gas-phase NH3 elimination from W(CO)3(NH3)⁻ yielding W(CO)3⁻ by ωB97M-V//ωB97X-D3(BJ) (remark: not checked against measurements) -> dissociation energy at 0 K 0.78 eV
gas-phase dissociation Si(allyl)Cl3⁺ → SiCl3⁺ + allyl by ωB97M-V//ωB97X-D3(BJ) (remark: not checked against measurements) -> dissociation energy at 0 K 1.94 eV
gas-phase dissociation CH2OMe⁺ → OCH3 + CH2⁺, parent molecule: methoxymethyl radical by ωB97M-V//ωB97X-D3(BJ) (remark: not checked against measurements) -> dissociation energy at 0 K 7.49 eV
gas-phase dissociation Ti(NEtMe)3⁺ (rearranged) → Ti(NEtMe)2⁺ (rearranged) + NEtMe by ωB97M-V//ωB97X-D3(BJ) (remark: not checked against measurements) -> dissociation energy at 0 K 3.32 eV
FeBr(CO)4⁺ → CO⁺ + FeBr(CO)3 (gas phase) by ωB97M-V//ωB97X-D3(BJ) (remark: not checked against measurements; a ground state's spin is unsure) -> dissociation energy at 0 K 7.19 eV
gas-phase dissociation Si(nPr)(OMe)⁺ → Si(OMe)⁺ + nPr by ωB97M-V//ωB97X-D3(BJ) (remark: not checked against measurements) -> dissociation energy at 0 K 1.41 eV
gas-phase dissociation WOF4(NHMe2)⁻ → WOF3(NHMe2)⁻ + F by ωB97M-V//ωB97X-D3(BJ) (remark: not checked against measurements; a ground state's spin is unsure) -> dissociation energy at 0 K 5.98 eV
gas-phase dissociation Ir(dmae)2⁺ → Ir(dmae) + dmae⁺ (rearranged), dmae: 2-dimethylaminoethoxo by ωB97M-V//ωB97X-D3(BJ) (remark: not checked against measurements) -> dissociation energy at 0 K 4.89 eV